Computed values

[PBEsol] tetragonal Sc₃Cu₅ intermetallic (P4/mmm): volumetric mass density = 6.24 g/cm3, energy relative to competing phases = 15 meV/atom, total DOS at the Fermi energy = 0.63 per eV per atom
[r2SCAN] tetragonal Sr₂CaSiO₅ (P4/ncc): E_f = -3.23 eV per atom
[r²SCAN+rVV10] cubic KLa₃GeTe₃ (I4₁32): V/N = 34.8 A^3/atom
[r²SCAN+U] rhombohedral magnesium molybdenum oxide (Mg₃Mo₇O₂₄) (R-3c): net magnetic moment μ = 0.00 μB per atom
[PBEsol] Nb2Si (P6222): E_f = -0.62 eV per atom
[r2SCAN] Mg2InN (Cmcm): calculated E_gap = 0.00 eV
[r²SCAN+rVV10] hexagonal B₉C₂N₉ (P-6m2): net magnetic moment μ = 0.00 μB per atom
[r2SCAN] ThZnAsN (R-3m): E_f = -1.32 eV per atom
[r2SCAN] hexagonal copper rhenium nitride (Cu₂Re₃N₆) (P6₃/mcm): volumetric mass density = 10.11 g/cm3, energy relative to competing phases = 121 meV/atom, cohesive energy = 5.39 eV per atom, total DOS at the Fermi energy = 0.23 per eV per atom
[r2SCAN] tetragonal CoNi₈ intermetallic (I4/mmm): shear modulus of elasticity = 111 GPa, E-modulus = 285 GPa
[r2SCAN] NaCo2ThN2 (P42/nnm): net magnetic moment μ = 0.50 μB per atom
[r2SCAN] hexagonal Ca₆RuPd₂ intermetallic (P-62m), hydrogen at an interstitial site (Hᵢ): E_bind (single H interstitial) = 1.06 eV, ΔV on adding one H atom = 2.1 Å³, change in total cell magnetisation on addition of one hydrogen atom = 0.00 μB
[HSE06] tetragonal CaGd₂Mg₂Si₃O₁₂ (I4₁/acd): calculated E_gap = 5.56 eV
[r2SCAN] cubic zinc indium fluoride (ZnInF₃) (Pm-3m): net magnetic moment μ = 0.00 μB per atom
[HSE06] CuMg2GaSe4 (I-42m): calculated E_gap = 2.22 eV
[r²SCAN+rVV10] tetragonal Ag₂CdGeSe₄ (P-42m): bulk modulus B = 54 GPa